DFT results

With r2SCAN+rVV10, we obtain for a Cl atom (bonded to Si; one of 4 alike) of intact adsorbed Si2Cl6 on bare Al(111) slab (adsorbed at an areal density of 0.91/nm²) (remark: partly dissociated, with a bond stretched by over 18%; at best metastable, as a reacted form is lower) a bond length d(Cl-Si) of 2.04 Å and a z − z(top heavy atom of the adsorbate-free surface) of 5.9 Å.
With r2SCAN+rVV10, we obtain for a Cl atom (bonded to Si; one of 5 alike) of intact adsorbed Si2Cl6 on β-Si3N4 (0001) with surface densities of 6.0 nm⁻² for OH and 6.0 nm⁻² for NH (adsorbed at an areal density of 0.67/nm²) (remark: the surface is metastable, as it has a lower form; partly dissociated, with a bond stretched by over 18%; a bond of the surface opens) a bond length d(Cl-Si) of 2.04 Å and a z − z(top heavy atom of the adsorbate-free surface) of 3.2 Å.
With r2SCAN+rVV10, we obtain for a Cl atom (in Cl3Si; bonded to Si; one of 3 alike) of reacted SiCl4 (split into Cl3Si (on As) and Cl (on Ga)) on clean In0.5Ga0.5As(110) surface (adsorbed at an areal density of 0.69/nm²) (remark: the alloy is an ordered stand-in; other products may be lower) a bond length d(Cl-Si) of 2.06 Å and a z − z(top heavy atom of the adsorbate-free surface) of 1.5 Å.